crystal, symmetry, case, theory, remark, result
platinum dioxide (PtO2), "Pa-3, no. 205", "(0 0 1) surface, film 7.4 angstroms in thickness", HSE06, -, calculated min. direct gap 1.034 eV
InAlPAs, P1, "neutral P vacancy (next to 3 Al and 1 In), 32-atom cell, from the pure elements", HSE06, doubtful: it includes the strain energy of another functional's geometry, formation energy E_f 4.17 eV
ZrTi6Sb6, P6/mmm, "(10-11) surface, 12.9 Å film", r2SCAN, -, "near-Fermi-level density of states (DOS, window half-width ≈ 0.2 eV) 0.642 states/eV per atom"
Ti6Cu4In3Pb3, "Amm2, no. 38", -, r2SCAN, -, Pb–neighbour distance averaged over the 12 closest atoms 3.016 Å
Ca2MgPt2, -, "(100) surface slab, ca. 9 Å thick, outermost calcium exchanged for cadmium", HISS, doubtful, "near-Fermi-level density of states (DOS, window half-width ≈ 0.2 eV) 0.284 states/eV per atom"
Tl4InI5, "Immm, no. 71", "(0 1 0) surface, film 13.7 angstroms in thickness", mBEEF, -, ionisation energy 5.44 eV
ScInGaN3, "C2, no. 5", "neutral oxygen interstitial (O_{i}), periodic cell with 36 atoms", r2SCAN, -, greatest distance moved by any host atom 0.475 Å
Pt2SbSe3, "P-3, no. 147", "indium replacing antimony (InSb), 1 out of 6", r²SCAN+rVV10, -, "near-Fermi-level density of states (DOS, window half-width ≈ 0.4 eV) 0.358 states/eV per atom"
Mo4Co3NiGe4, "Pm, no. 6", -, PET-OMat-S (machine-learned potential), -, vt (polycrystal) 3.095 km/s; θD from the mean sound velocity 432.9 K
Pd4Cu3As, "I4/mmm, no. 139", "neutral palladium-on-arsenic antisite defect (PdAs), 32-atom supercell, elemental reference states", PET-OMat-S (machine-learned potential), -, formation energy E_f 0.38 eV
ordered GaTe0.25Se0.5S0.25, "Pm, no. 6", -, LDA, -, hole effective mass (harmonic mean over directions) 0.223 mₑ
Pt5Cu2Ga, "Pbam, no. 55", "silver replacing copper (AgCu), 1 out of 8", PET-OMAD-S (machine-learned potential), -, ΔE_sub 0.70 eV
TiCoNi4Al4, "P1, no. 1", "neutral vacant nickel site (VNi) (next to 6 Al and 2 Ti), 30-atom supercell, elemental reference states", r2SCAN, -, formation energy E_f 1.31 eV
hafnium triselenide (HfSe3), "P2_1/m, no. 11", "indium replacing selenium (InSe) (site 2 of 3), 1 out of 24", rVV10, doubtful, ΔE_sub 0.05 eV
BaPdGeSi2, I4mm, "(100) surface, 4.4 Å film", HSE12s, -, calculated E_gap 0.00 eV
CaNi3CuB, "P6/mmm, no. 191", "gold replacing copper (AuCu), 1 out of 6", r2SCAN, -, ΔE_sub -0.59 eV